initially bare amorphous InGaZnO4 surface modified by 12.0 added HCl per nm², recoil ejection of Ga(OH2) from the surface, Ga(OH2) given 20.41 eV along the outward surface normal as one unit, bound by 4 Ga-O bonds, Ga 6.90 Å beneath the top atom, 1.16 nm² cell, T = 0 K, one MD run, leaving fragment counted as the kicked atoms and any ligands that stayed on them, without those that detached / r2SCAN molecular dynamics (remark: may be off, as the trajectory didn't conserve energy well; a learned potential made the glass) / restoring force acting on the outgoing fragment, t = 78.57 fs: 3.66 eV/Å / restoring force acting on the outgoing fragment, t = 95.56 fs: 6.01 eV/Å / restoring force acting on the outgoing fragment, t = 122.76 fs: -1.54 eV/Å / restoring force acting on the outgoing fragment, t = 147.21 fs: -5.27 eV/Å / restoring force acting on the outgoing fragment, t = 165.12 fs: 0.85 eV/Å / restoring force acting on the outgoing fragment, t = 180.3 fs: -2.84 eV/Å